First-principles data

crystal; space group; system; method; result
Ti5Si; R32; (10-10) surface, 7.2 Å film; HSE06 hybrid DFT; work function 3.29 eV
TiCu2; Fd-3m; -; DFT (PBEsol); "density of states within about 0.4 eV of the Fermi level 1.135 states/eV per atom; spin polarisation near the Fermi level 34.81 %; largest spin moment on one atom 1.209 μB"
RbScTe2; R-3m; (11-20)-oriented surface, thickness t = 4.3 Å; DFT-LDA; computed smallest direct gap 1.731 eV
Mg2Ir3Zn6; C2/m; (001)-oriented surface, thickness t = 9.5 Å; r2SCAN meta-GGA; "mean distance to the nearest neighbour 2.511 Å; distance between the film's outermost nuclei 9.211 Å; shortest distance between two atoms 2.452 Å"